Calculated properties

crystal, symmetry, method, ΔEf [eV/atom]
Bi2AlMn4Sb2, "P4_2/m, tetragonal", r²SCAN, -0.07